Calculated properties

* VW2N3 [R32], R32 order with 42% unlike pairs: RPBE (remark: doubtful: it includes the strain energy of another functional's geometry) ΔE relative to the R32 ordered structure (67% unlike pairs) 14.96 meV per atom
* W$_{2}$MoN$_{3}$ (tungsten molybdenum nitride) [R32], ordered R32 structure with 42% unlike-atom pairs: PBE (remark: doubtful: it includes the strain energy of another functional's geometry) ΔE relative to the R32 ordered structure (67% unlike pairs) -7.367 meV per atom